parallel bilayer of H-MoTe2 in AbA AbA stacking, under a vertical pressure of 0.5 GPa, sites lettered from the bottom, anions in capitals
functional: optB86b-vdW
remark: not checked against measurements; sensitive to the choice of valence shells
H − H(AbA BcB): 114.50 meV per unit cell
vertical separation between the closest atomic planes of neighboring layers: 4.075 Å

AA-stacked bilayer WSe₂ (parallel, AbA AbA), under a vertical pressure of 1 GPa, sites lettered from the bottom, anions in capitals
functional: rev-vdW-DF2
remark: not checked against measurements; sensitive to the choice of valence shells
H − H(AbA BcB): 108.23 meV per unit cell
vertical separation between the closest atomic planes of neighboring layers: 3.652 Å

parallel bilayer of MoS2 with its upper layer shifted 5/12 of the cell's long diagonal from AbA AbA stacking, under a vertical pressure of 8 GPa, sites lettered from the bottom, anions in capitals, AbA BcB is at 1/3
functional: r²SCAN+rVV10
remark: not checked against measurements
H − H(AbA BcB): 30.77 meV per unit cell
vertical separation between the closest atomic planes of neighboring layers: 2.645 Å
electrostatic potential of the top vacuum region relative to the bottom one: -93.5 mV

AA-stacked bilayer WS₂ (parallel, AbA AbA), under a vertical pressure of 2 GPa, sites lettered from the bottom, anions in capitals
functional: rev-vdW-DF2
remark: not checked against measurements; sensitive to the choice of valence shells
H − H(AbA BcB): 130.91 meV per unit cell
vertical separation between the closest atomic planes of neighboring layers: 3.420 Å

a parallel bilayer of MoSe2 in AbA AbA stacking, under a vertical pressure of 1 GPa, sites lettered from the bottom, anions in capitals
functional: HSE06-D3(BJ) on r²SCAN+rVV10 geometries
remark: not checked against measurements; sensitive to the layer spacing, which this method didn't relax
H − H(AbA BcB): 174.61 meV per unit cell